First-principles data

Within r²SCAN, a missing oxygen atom near the interface of o-Hf0.5Zr0.5O2(100) on a-SiO2 (5.7 Å into the orthorhombic Hf0.5Zr0.5O2 from interface 2, at a site bonded to 2 Hf + 1 Zr) (remark: one site in one model; the same calculation in HSE06 missed its lab check) is found to have an E(0/-2) − E_v, orthorhombic Hf0.5Zr0.5O2 of 4.17 eV.